Simulation summary

Ba2AlTaO6 (barium aluminum tantalate) [P4/mmm] (+2% equibiaxial strain in (100)) was studied in PET-OMat-S (machine-learned potential), where its atomic volume equals 13.6 Å³ per atom.